| formula | space group | case | method | computed electronic band gap [eV] |
|---|---|---|---|---|
| Ca$_2$SiTe$_4$ | Imma | Imma order with 62% unlike pairs | r2SCAN | 0.00 |
| CdI2-type SiS$_2$ | P-3m1 | - | r2SCAN | 1.74 |
| RhC$_6$N$_6$H$_3$ | P-31m | +1.2% biaxial strain in the (0001) plane | HSE06 | 7.09 |
| CsKSn$_2$As$_2$ | P3m1 | - | HSEsol | 0.60 |